{"compound": "Zr₃AsN(130) surface", "space_group": "Cmcm, no. 63", "system": "terminated by As over Zr", "method": "r2SCAN", "surface formation energy [J m⁻²]": 1.41}
{"compound": "In₄As₃Te(001) surface", "space_group": "I-42m, no. 121", "system": "terminated by a half-occupied layer of In over AsTe", "method": "r2SCAN+rVV10", "work function [eV]": 4.54}